(100)-oriented TaB₂ surface (I4₁/amd), 9.5 Å thin film
functional: AM05
D(E) averaged from about 0.2 eV below to about 0.2 eV above E_F: 0.236 states/eV per atom

(100)-oriented Sc₄GeS₃ surface (I4/mmm), 5.2 Å thin film
functional: PBEsol
remark: doubtful
electron work function: 3.5 eV

MnBr₂ (P6₃mc), 2D sheet, 1 ML
functional: LDA
magnetic moment per atom: 1.7 Bohr magnetons per atom

SmSF (P4/nmm)
functional: HSE06
maximum local spin moment: 4.961 Bohr magnetons

(010)-oriented ZrCaO₃ surface (Cmcm), 15.5 Å thin film
functional: HISS
computed E_gap: 3.2 eV

TiZr₃SeTe₇ (P3m1)
functional: rVV10
remark: doubtful: the k-mesh, or the interpolation on it, may be too coarse
D(E) averaged from about 0.4 eV below to about 0.4 eV above E_F: 0.468 states/eV per atom

WTi₂Ge₂ (P4/mbm), neutral Ti-site vacancy, simulation box of 30 atoms
functional: r2SCAN
mean radial displacement of the defect's first coordination shell (positive outward): -0.169 Å
displacement d_max of the most displaced host atom: 0.291 Å

RhCaGe₂ (C2/m), neutral Ge-site vacancy (site 3 of 3), 32-atom cell, chemical potentials of the pure elements
functional: r2SCAN
formation enthalpy: 1.6 eV

CuRh (P4/nmm), neutral Cu-site vacancy, simulation box of 32 atoms
functional: PBEsol
D(E) averaged from about 0.4 eV below to about 0.4 eV above E_F: 1.023 states/eV per atom

Cd₇S₂Se₃Te₂ (Cm), Sb at the Te position (site 2 of 2), 1/6 substitution
functional: r2SCAN
energy of substitution: 1.6 eV

Rh₉La₃B₂Sb (P3̄m1), F at the B position, 1/4 substitution
functional: r2SCAN+SOC
remark: doubtful: it includes the strain energy of another functional's geometry
energy of substitution: 0.4 eV

ZrNb4VN6 (R3), neutral N vacancy (site 1 of 2), 48-atom cell
functional: HSE06
D(E) averaged from about 0.4 eV below to about 0.4 eV above E_F: 0.251 states/eV per atom

InZn₂AgSc₄ (R3̄m), Al at the Zn position, 1/8 substitution
functional: HSE06
remark: doubtful: it includes the strain energy of another functional's geometry
energy of substitution: -0.2 eV

InAu₃Pd₂ (Fddd)
functional: AM05
remark: doubtful: it includes the strain energy of another functional's geometry
E_form: -0.3 eV atom⁻¹

Al₅N₃O₃ (Pmm2), F at the O position (2-fold site), 1/12 substitution
functional: LDA
remark: doubtful: it includes the strain energy of another functional's geometry
energy of substitution: 1.6 eV

Ta₂Ti₂N₃ (Fmmm)
functional: PBEsol+DMFT
largest long-lived d-shell local moment in the paramagnetic state: 0.098 Bohr magnetons
maximum short-time (τ = 0) d-shell moment: 1.468 Bohr magnetons
quasiparticle mass enhancement factor m*/m_b: 1.107

SrMgAg (P4/nmm)
functional: rev-vdW-DF2
D(E) averaged from about 0.2 eV below to about 0.2 eV above E_F: 0.672 states/eV per atom

Zn₂Pt₃O₈ (C2/m)
functional: MACE-MPA-0 (machine-learned potential)
cell volume per atom: 12 Å³/atom

Ga2Al2NP3 (Cm), (010) surface, 3.7 Å film
functional: TASK
computed E_gap: 3.3 eV

Al₂CoHf, slab model of the (001) surface, with a thickness of about 13 Å, orientation given in the ordered crystal's own axes
functional: r2SCAN
electron work function: 4.0 eV

PtTe₂ (C2/m)
functional: optB88-vdW
D(E) averaged from about 0.4 eV below to about 0.4 eV above E_F: 0.316 states/eV per atom

VAl5 (P6322), (10-10) surface, 8.4 Å film
functional: r2SCAN+D3(BJ)
E_surf: 2.0 J/m²

ScPd5Te (P4/mmm), I substituting for Te, 1 in 4
functional: r2SCAN-L
remark: doubtful: it includes the strain energy of another functional's geometry
energy of substitution: 1.2 eV

Al2PAs, (110) film, about 8 Å thick
functional: r2SCAN
computed E_gap: 1.6 eV

(101)-oriented Cr₃W₂V surface (P4/mmm), 11.2 Å thin film
functional: r2SCAN+rVV10
remark: doubtful: it includes the strain energy of another functional's geometry
E_surf: 4.1 J/m²

Au2GaSn2 (Cmc21), Al substituting for Ga, 1 in 6
functional: HSE06
energy of substitution: -0.2 eV

ZnBe₃Se₄ (P4̄3m), Ag at the Zn position, 1/8 substitution
functional: HSE12
remark: doubtful: the k-mesh, or the interpolation on it, may be too coarse
computed largest energy gap near the Fermi level: 3.112 eV

NiPd₃Co₂ (Cm), Cu at the Ni position, 1/6 substitution
functional: PBEsol
D(E) averaged from about 0.4 eV below to about 0.4 eV above E_F: 1.175 states/eV per atom
spin polarisation of the electronic states near the Fermi level: -63.82 %
net spin magnetisation per cell: 31.04 Bohr magnetons
maximum local spin moment: 1.947 Bohr magnetons

Hg₄Cd₃STe₆ (P1), In at the Hg position (site 2 of 4), 1/8 substitution
functional: SCAN+rVV10
remark: doubtful: it includes the strain energy of another functional's geometry
energy of substitution: 0.1 eV

WV₄Ti (F4̄3m)
functional: r2SCAN
lattice parameter along the a axis: 7.007 Å

Ge₄Si (Cm), Sn at the Si position (site 2 of 2), 1/6 substitution
functional: r2SCAN+SOC
remark: doubtful: it includes the strain energy of another functional's geometry
energy of substitution: 0.3 eV

Y3PtAl3Si2 (P-62m), neutral Y vacancy, 27-atom cell
functional: r2SCAN
mean radial displacement of the defect's first coordination shell (positive outward): -0.039 Å
displacement d_max of the most displaced host atom: 0.071 Å